Simulation summary

According to PBEsol, ordered Ba1.5Sr0.5NiH4 (space group Amm2, orthorhombic) has an average volume per atom of 15.7 Å³ per atom.
At the LDA level, an intermetallic LaIrZn(11-20) slab (space group P-6m2, hexagonal) (10.8 Å thick) shows a work function φ of 3.63 eV.
At the MGGAC level, chromium-site tungsten (W(Cr)) in intermetallic CrIr5 (space group Cmmm, orthorhombic) (1 of 6 replaced) shows a density of states within about 0.4 eV of the Fermi energy of 0.755 states/eV per atom, a DOS spin polarization near EF of 22.78 %, a total magnetization of the cell of 7.133 μ_B and a maximum atom-resolved spin moment of 2.468 μ_B.
At the r2SCAN+D4 level, a neutral Al vacancy in KNaAl2Si2 (space group P4mm) (48-atom cell) (remark: doubtful: the moment doesn't fit the electron count, so bands are partly filled on this k-mesh) shows a total magnetization of the cell of 0.502 μ_B and a maximum atom-resolved spin moment of 0.052 μ_B.